compound; space group; functional; density of states N(E) averaged over approximately EF ± 0.2 eV [states/eV per atom]
tetragonal CuGaO₂; I-42d, tetragonal; TASK; 0.475